DFT results

1. Sn₃Ru₁₃ in Pm3̄m: r2SCAN meta-GGA net magnetic moment 1.1 μB per atom
2. Kr in Im3̄m: PET-MAD-S 1.6+D3(BJ) (machine-learned potential) volume 48 Å³ per atom
3. MoTi₂Ge₆ in C222, -0.5% biaxial strain in the (001) plane: r2SCAN+SOC density of states within about 0.2 eV of the Fermi level 0.311 states/eV per atom, energy relative to the unstrained cell 0.765 meV/atom, mean in-plane stress, positive in tension -1.640 GPa
4. Sn₂Au₂ScY in P3m1: r2SCAN meta-GGA (remark: doubtful: the average over energy may be far from the value at the Fermi level itself, and can even change the other way) density of states within about 0.2 eV of the Fermi level 0.212 states/eV per atom